According to a mean-field microkinetic model on rev-vdW-DF2 (worse than guessing on published processes), thermal ALD of HfSi on Si-terminated HfSi(210) (axes b < c < a) from Hf(CH3O)(MeCp)2(CH3), then SiH2I2 (doses: 10 Pa for 2 s then 100 Pa for 10 s, with 5 s purges) (remark: this model missed its lab check; the model has no sink for the precursor's carbon, so any that stays limits growth; no growth of HfSi, with solid C favoured; that may be false, as this functional puts deposition too far uphill) has a net growth per cycle (GPC) of Hf at 100 °C of 0.00 atoms/nm² and a net growth per cycle (GPC) of Si at 100 °C of 0.00 atoms/nm².
At the r2SCAN meta-GGA level, Ru [Fm-3m] (under a constant hydrostatic tension of 2 GPa, in tension along [100], other stresses relaxed, stress and strain counted from the hydrostatic state) (remark: past the first instability in r2SCAN) shows a lowest normal-mode frequency of a small supercell at tensile strain ε = 7.5% (centre-of-mass translations omitted, negative for an unstable mode) of -1.43 THz, a lowest normal-mode frequency of a small supercell at tensile strain ε = 12.5% (centre-of-mass translations omitted, negative for an unstable mode) of -3.21 THz and a lowest normal-mode frequency of a small supercell at tensile strain ε = 20% (centre-of-mass translations omitted, negative for an unstable mode) of -4.28 THz.
According to rev-vdW-DF2//r2SCAN+rVV10, F2 on the clean bixbyite In2O3(111) surface (coverage 0.56 per nm², intact) (remark: not checked against measurements; at best metastable, as a reacted form is lower in r2SCAN+rVV10) has an Ead (negative values indicate attraction to the surface) of -0.38 eV.
According to r2SCAN meta-GGA, a substitutional Ge atom next to interstitial Si (Ge(Si)–Si(i)) in silicon (Si) (net spin 0 μB at charge +2 and 1 μB at charge +1) (remark: one charge is never the lowest (negative U); such energies were too low in their lab check) has a vertical photoionization energy for electron emission from charge state +1 of 0.69 eV and a vertical emission energy for radiative capture of a hole by the defect in charge state +1 of 0.08 eV.